First-principles data

Within DFT (PBE), a thin film exposing the (111) face of cobalt (Co) (thickness ~8 Å, Rh replacing the outermost Co atoms) is found to have a near-Fermi-level density of states (DOS, window half-width ≈ 0.2 eV) of 1.454 states/eV per atom, a spin polarization P close to the Fermi level of -36.89 % and a largest on-site spin moment of 1.877 Bohr magnetons. the WGeSi (110) surface [#107] (slab thickness = 11.6 Å) was studied in SCAN, where its near-Fermi-level density of states (DOS, window half-width ≈ 0.2 eV) equals 0.578 states/eV per atom. Within vdW-DF-C09, a thin film exposing the (0001) face of HfSn2 (thickness ~13 Å, In replacing the outermost Sn atoms) is found to have a near-Fermi-level density of states (DOS, window half-width ≈ 0.2 eV) of 0.615 states/eV per atom. Within DFT (PBEsol), Ag2InSn [#11] is found to have a near-Fermi-level density of states (DOS, window half-width ≈ 0.2 eV) of 0.334 states/eV per atom. Within DFT (PBE), the (100) surface of TiPdSi2 [Pmn21] (3.9 Å film) is found to have a near-Fermi-level density of states (DOS, window half-width ≈ 0.2 eV) of 0.819 states/eV per atom. Within RPBE, the rutile vanadium dioxide (100) surface (slab thickness = 11.3 Å) is found to have a near-Fermi-level density of states (DOS, window half-width ≈ 0.2 eV) of 0.657 states/eV per atom. The (010) surface of NbWMo [Fmm2] (11.4 Å film) was studied in DFT (PBEsol), where its near-Fermi-level density of states (DOS, window half-width ≈ 0.2 eV) equals 0.831 states/eV per atom. Within DFT (PBEsol), the ordered CoGe0.4Si0.6 (101) surface [#123] (slab thickness = 10.8 Å) is found to have a near-Fermi-level density of states (DOS, window half-width ≈ 0.2 eV) of 0.619 states/eV per atom, a spin polarization P close to the Fermi level of 1.46 % and a largest on-site spin moment of 0.612 Bohr magnetons. Within DFT-LDA, the MgIn (110) surface [#123] (slab thickness = 6.9 Å) is found to have a near-Fermi-level density of states (DOS, window half-width ≈ 0.2 eV) of 0.526 states/eV per atom. trigonal barium disilicide was studied in DFT (PBE), where its near-Fermi-level density of states (DOS, window half-width ≈ 0.2 eV) equals 0.342 states/eV per atom and its mean carrier speed at the Fermi energy equals 5.686 10⁵ m/s. Within DFT (PBE), the ordered Ta0.5Nb0.5Se4 (100) surface [#89] (slab thickness = 12.0 Å) is found to have a near-Fermi-level density of states (DOS, window half-width ≈ 0.2 eV) of 0.420 states/eV per atom. the MgPb (001) surface [#12] (slab thickness = 5.4 Å) was studied in r²SCAN+rVV10, where its near-Fermi-level density of states (DOS, window half-width ≈ 0.2 eV) equals 0.553 states/eV per atom. the IrMoO5 (010) surface [#38] (slab thickness = 7.9 Å) was studied in r2SCAN meta-GGA, where its near-Fermi-level density of states (DOS, window half-width ≈ 0.2 eV) equals 0.314 states/eV per atom. An atomically thin sheet of 1T-vanadium ditelluride [#164] (number of layers: 3) was studied in DFT-LDA, where its near-Fermi-level density of states (DOS, window half-width ≈ 0.2 eV) equals 0.847 states/eV per atom, its spin polarization P close to the Fermi level equals -0.96 % and its largest on-site spin moment equals 0.183 Bohr magnetons. Within DFT (PBE), an atomically thin sheet of PtNiS2 [#160] (1-layer) is found to have a near-Fermi-level density of states (DOS, window half-width ≈ 0.2 eV) of 0.604 states/eV per atom. the IrCuAl3 (11-20) surface [#156] (slab thickness = 6.3 Å) was studied in DFT (PBE), where its near-Fermi-level density of states (DOS, window half-width ≈ 0.2 eV) equals 0.461 states/eV per atom.